DFT results

r2SCAN on HSE06 geometries run on α-Al2O3 (space group R-3c), Ru on Al's site, charge 0, spin 1/2, about C3 symmetry, nucleus: Ru with 6 O at 2.00 to 2.03 Å, part of the defect and with the most spin (remark: not checked against measurements) finished: C_Q(¹⁰¹Ru) = 203 MHz